DFT (r2SCAN) predicts that Ta7PbW8 (Amm2) (middle pair) (remark: doubtful) has a pair binding energy (negative = bound) of -0.072 eV.
rMS-RPBEl gives Mg9AlPd4Cu2 (Cm) (middle pair) (remark: doubtful: it includes the strain energy of another functional's geometry) a pair binding energy (negative = bound) of 0.014 eV.
r²SCAN+D3(BJ)-ATM predicts that Zr6Si2O15F (Cm) (far pair) (remark: doubtful: the reference from which the result counts may be unsound) has a pair binding energy (negative = bound) of -0.938 eV.
HISS gives Mg7ReC12 (C2/m) (close pair) (remark: doubtful: it includes the strain energy of another functional's geometry) a pair binding energy (negative = bound) of 0.039 eV.